Simulation summary

crystal & symmetry & theory & result & experimental value \\
\hline
ZnFe$_2$O$_4$ & Imma, orthorhombic & HSE06 & formation energy -1.67 eV per atom & ZnFe2O4 (Fd-3m): formation enthalpy -1171.6 kJ/mol, or -1.7347 eV/atom (298 K) \\
TaWCo$_6$ & I4mm, tetragonal & SevenNet-0 (machine-learned potential) & volume 11.9 Å³ per atom & - \\